When an F atom (bonded to Ti, and to Ti of the surface; one of 4 alike) of intact adsorbed TiF4 on clean TiN(100) surface (coverage 0.86 per nm²) is calculated with RPBE ΔSCF on r²SCAN+rVV10 geometries (remark: its lab check passed, but had no case like this), the F 1s core-level binding energy (CLBE, Fermi-level reference, aligned to one measured peak) is 685.12 eV.

We ran rev-vdW-DF2 on the reaction consuming 5 Mo(C₆H₆)₂(g) and 6 SiH₃Cl(g) and releasing 10 C₆H₆(g), 3 SiCl₂(g) and 9 H₂(g) per Mo₅Si₃(s) formed (remark: this method missed its lab check, putting depositions too far uphill) and found that its ΔEel for the reaction is -7.08 eV, its thermodynamic driving force as ΔG of reaction at 200 °C, each gas at 1 bar is -14.56 eV, its thermodynamic driving force as ΔG of reaction at 300 °C, each gas at 1 bar is -16.03 eV and its thermodynamic driving force as ΔG of reaction at 400 °C, each gas at 1 bar is -17.50 eV.